β-BiF3
functional: r²SCAN
relative Bi(s) contribution to the VB-edge states: 26 %

Cs2SnAs2 (space group Ibam)
functional: HSEsol
calculated band gap: 1.62 eV

Ra2BaPoO6 (space group R-3)
functional: HSE06
calculated min. direct gap: 3.71 eV
density ρ: 8.02 g/cm³

K2PtCl4 (space group P4/mmm)
functional: HSE06
calculated band gap: 3.37 eV

tetragonal BiCoO3 (space group P4mm)
functional: PBE
mean atomic volume: 13.5 Å³ per atom

NaAuO2 (space group Cmcm)
functional: r²SCAN+rVV10
bulk modulus B: 56 GPa

LaThAl2 (space group Pmmn)
functional: r²SCAN
mean atomic volume: 28.3 Å³ per atom

LiBeP (space group P4/nmm)
functional: diffusion Monte Carlo on cohesion (with LDA's fixed nodes, against r²SCAN)
DMC correction to the cohesive energy: -0.19 eV per atom

Li5CuO2(O2)3 (space group Amm2)
functional: PBE
maximum on-site magnetic moment: 0.34 μ_B
saturation magnetization: 0.00 T
unsigned degree of spin polarisation at EF: 0.0 %
FM stabilisation energy against the most favourable competing order: 0.0 meV per magnetic atom

Be2AlCN (space group Pnma)
functional: r²SCAN
magnetic moment: 0.00 Bohr magnetons per atom

MgNiTc2O6 (space group R3)
functional: r²SCAN+U
maximum on-site magnetic moment: 1.64 μ_B
saturation magnetization: 0.00 T
FM stabilisation energy against the most favourable competing order: -155 meV per magnetic atom

CsBSe3 (space group Cc)
functional: HSE06
calculated min. direct gap: 2.76 eV